First-principles data

(11-20)-oriented wurtzite AlN surface, 4.7 Å slab by HSE06@PBE -> calculated direct gap Eg,dir 3.237 eV; vs measured: bulk AlN (P63mc): band gap = 6.0 eV (direct)